DFT results

HfRh (Pmma), on the lattice of NbRh by AM05 -> computed band gap 0.00 eV [observed: unstrained HfRh (phase not stated): band gap = 0 eV (a metal, no gap)]
HfTi4S10 (P-3m1) by HSE12 -> computed band gap 1.09 eV
CdSc2O4 (Fd-3m), at 4 GPa by DFT (r2SCAN) -> computed band gap 3.50 eV
PtCu3Al6 (P3m1), (0001) in-plane biaxial strain of -1.2% by revTPSS -> computed band gap 0.00 eV
C4H8N3O4As (P1), at 0.5 GPa by DSH -> computed band gap 6.41 eV
PbCd3Se2S2 (P1), Cm site ordering, fraction of unlike pairs = 54% by DFT (PBEsol) -> computed band gap 1.03 eV
PtNi7 (P-6m2), +2.4% biaxial strain in the (0001) plane by r²SCAN+rVV10 -> computed band gap 0.00 eV
RbCrSe2O8 (P-3), at the lattice parameters of RbCrS2O8 by hybrid DFT (HSE06) -> computed band gap 4.96 eV